First-principles data

Gd3AlO6 [Cmc21] by r2SCAN+rVV10, with HSE06's ε∞ → highest optical phonon frequency for q → 0 including the nonanalytic term 797 1/cm
WMo2O6 [P42/mnm] by r2SCAN+U, with PBEsol+U's ε∞ → highest optical phonon frequency for q → 0 including the nonanalytic term 819 1/cm
MnNbCl6 [R-3] by r2SCAN+U, with HSE06's ε∞ → highest optical phonon frequency for q → 0 including the nonanalytic term 361 1/cm, highest principal index of refraction 2.03
TlMnF4 [C2/c] by r2SCAN+U, with HSE06's ε∞ → highest optical phonon frequency for q → 0 including the nonanalytic term 674 1/cm, birefringence in the static limit 1.08
GdBO3 [C2/c] by r2SCAN, with HSE06's ε∞ → highest optical phonon frequency for q → 0 including the nonanalytic term 1189 1/cm, birefringence in the static limit 0.53
CsCr(SO4)2 [C2/m] by r2SCAN+U, with HSE06's ε∞ → highest optical phonon frequency for q → 0 including the nonanalytic term 1278 1/cm
Na2MnSnS4 [C2] by r2SCAN+rVV10, with HSE06's ε∞ → highest optical phonon frequency for q → 0 including the nonanalytic term 393 1/cm, highest principal index of refraction 2.22
Co(VO)2(PO4)2 [P21/c] by r2SCAN+U, with HSE06's ε∞ → highest optical phonon frequency for q → 0 including the nonanalytic term 1210 1/cm, birefringence in the static limit 0.708